- WN [Pm-3m], dissolved Pt, rich limits set by the pure elements or spontaneous vacancies, ignoring other compounds: r2SCAN meta-GGA (remark: not checked against measurements) activation energy for interstitial diffusion at equilibrium under W-rich conditions, referenced to the most stable site 4.73 eV, activation energy for interstitial diffusion at equilibrium under N-rich conditions, referenced to the most stable site 5.68 eV